Calculated properties

With GGA-PBE, we obtain for L12 LuPt3 (Pm-3m) a net moment of 0.00 μB/atom.
With r2SCAN+U, we obtain for Co2Fe3VO8 (C2/m) a net moment of 0.21 μB/atom.
Calculations on NaMn2P2 (P-3m1) with r²SCAN yield a net moment of 0.00 μB/atom.
Calculations on CaBiO2(NO2) (Cm) with HSE yield a net moment of 0.00 μB/atom.